Calculated properties

C₂NZr₃ (P3̄1m), S incorporated on the C sublattice (S_C) (site 1 of 3), 1 in 12
functional: r2SCAN
DOS near EF (about ±0.4 eV): 0.314 states/eV per atom

As₂Cd₂Eu(0001) slab (P3̄m1), 14.2 Å film
functional: MACE-MPA-0 (machine-learned potential)
E_surf: 0.46 J m-2

ZrTiS3Se (P3m1), Cl substituting for S (site 2 of 3), 1 in 12
functional: LDA
DOS near EF (about ±0.4 eV): 0.358 states/eV per atom

NaPt₂Se₃ (P6₃mc), Sb incorporated on the Se sublattice (Sb_Se) (site 2 of 2), 1 in 12
functional: r2SCANh
remark: doubtful
total magnetic moment per cell: 0.000 μB
max. atomic spin moment ms: 0.000 μB

BaO₆PbSrTi (Cm)
functional: revPBE
alloy formation enthalpy from the Imm2 parent compounds BaSrPb₂O₆ and BaSrTi₂O₆: 31.71 meV atom⁻¹

ordered Cd₀.₂₅Zn₀.₇₅S(112̄0) slab (P3m1), 9.8 Å film
functional: HSE06@PBE
CBM depth below vacuum: 3.70 eV

NaC (I41/acd), (110) surface, 4.8 Å film
functional: PET-OMAD-S (machine-learned potential)
E_surf: 0.40 J m-2

AsNa₃Se₃ (P2₁3), P incorporated on the As sublattice (P_As), 1 in 4
functional: PBEsol
lattice parameter a: 8.804 Å
average distance from the dopant site to its 3 nearest neighbors: 2.296 Å
relative change in mean atomic volume: -0.100 %

ordered ZnS0.25Se0.25Te0.5 (#156), B at the Zn position (next to 1 S and 3 Te), 1-in-16 replacement
functional: PBE0
remark: doubtful
total magnetic moment per cell: 0.000 μB
max. atomic spin moment ms: 0.000 μB

ordered Ba₀.₅Sr₀.₅HfO₃ (I4̄2m)
functional: PBE
lowest Γ-point phonon frequency excluding acoustic modes (imaginary reported as negative): 16.52 cm^-1

Nb₂O₁₂PbSr₄Ti (P4/mmm)
functional: MACE-MPA-0 (machine-learned potential)
maximum zone-centre vibrational frequency of the computational cell: 706.2 cm^-1

GeHfTe₄(110) slab (Cmc2₁), 3.8 Å film
functional: PBEsol
CBM depth below vacuum: 3.89 eV

TiSn3S4TeSe3 (Cm)
functional: TPSS
DOS near EF (about ±0.4 eV): 0.270 states/eV per atom

ordered In₀.₈Ga₀.₂P (Cm), neutral interstitial In (Inᵢ), 30-atom cell, from the pure elements
functional: PBE+D3(BJ)
remark: doubtful: it includes the strain energy of another functional's geometry
defect formation enthalpy ΔHf: 2.91 eV

NbWGe2Si2 (Cm), (010) surface, 9.8 Å film
functional: PBE
DOS near EF (about ±0.2 eV): 0.509 states/eV per atom

MgCuSn (F-43m), (110) surface, 6.5 Å film
functional: LDA
remark: doubtful
DOS near EF (about ±0.2 eV): 0.404 states/eV per atom